First-principles data

Compound, Symmetry, System, Theory, Remark, Result
CH2OH adsorbed on Si-terminated CoSi2(111), -, -, optB88-vdW//rev-vdW-DF2, the same calculation in rev-vdW-DF2 missed its lab check, "ΔE_f (vs. CH₄(g), H₂O(g), H₂(g)) 1.10 eV"
cyclo[CCCHCHCHCH] adsorbed on Si-terminated tetragonal WSi2(112), -, -, optB88-vdW//rev-vdW-DF2, the same calculation in rev-vdW-DF2 missed its lab check, formation energy referenced to gas-phase CH₄ and H₂ 6.25 eV
H adatom on Rh(111) precovered with 23.5 B atoms per nm², -, periodic surface cell of 1.57 square nanometres, optB88-vdW//rev-vdW-DF2, the same calculation in rev-vdW-DF2 missed its lab check on clean surfaces; the layer has a lower arrangement that the search missed; the search may have missed a lower arrangement of the layer, "ΔE_form, H₂(g) reference -0.64 eV"
SiCl adsorbed on Si-terminated hexagonal MoSi2(10-11), -, -, optB88-vdW//rev-vdW-DF2, the same calculation in rev-vdW-DF2 missed its lab check, "ΔE_f (vs. SiH₄(g), HCl(g), H₂(g)) -1.61 eV"
iridium, Fm3̄m, "point defect V_Ir, bigger simulation cell, 256 atomic sites", DFT-PBEsol, "the same calculation in r2SCAN missed its lab check on diffusion in compounds, but not in pure metals", formation energy E_f 1.88 eV
"H2O impurity (one molecule, intact or as two OH) in amorphous InGaZnO₄ from a 3 K/ps quench", -, "at a site beside a void where it rests at charge 0 as two hydroxyls, with O bonded to Ga at 1.91 Å, Zn at 2.01 Å, Zn at 2.09 Å, and O bonded to Ga at 2.01 Å, In at 2.26 Å, Fermi level at the conduction band minimum, against water vapour", HISS, "a learned potential made the glass; not checked against measurements, and a related check on crystals missed; without dispersion; one site in one model", defect formation energy E^f[X^q] for q = 0 -1.23 eV
CH₃N(C)CH₃ on Ru(0001), -, -, rev-vdW-DF2, this method missed its lab check, "ΔE_f (vs. CH₄(g), NH₃(g), H₂(g)) 1.86 eV"
single H trapped at an O vacancy in amorphous In–Ga–O with an In:Ga cation ratio of 1:5, -, "averaged over sites, Fermi level at E_C, chemical potentials from ½O₂ and ½H₂", HSE06 (relaxed in HSE06), "a learned potential made the glass; not checked against measurements; some of its traps are shallow in r2SCAN, and may ionise in a larger cell", defect formation energy E^f[X^q] for q = -1 4.49 eV